Calculated properties

r²SCAN+rVV10 gives thallium selenite [P-3m1, trigonal] a V/N of 20.3 Å³/atom.

GGA-PBEsol gives Ti4Be2ZnB4 [Cmmm, orthorhombic] a V/N of 10.2 Å³/atom.

optB86b-vdW predicts that Ta2BS2 [P-3m1] has a V/N of 16.5 Å³/atom.

r²SCAN+rVV10 gives CsRb2TlRe4Te8Se2 [R3, rhombohedral] a V/N of 34.9 Å³/atom.